DFT results

## Cs2GaBiH2 (space group Imm2)
r²SCAN+rVV10 results
calculated Kane energy at the minimum direct band gap: 6.72 eV
calculated offset of the absorption edge above E$_{g}$: 0.15 eV

## Bi1 Lu2 O4 Th1 (space group P4/mmm)
r²SCAN+rVV10 results
V/N: 17.3 Å^3/atom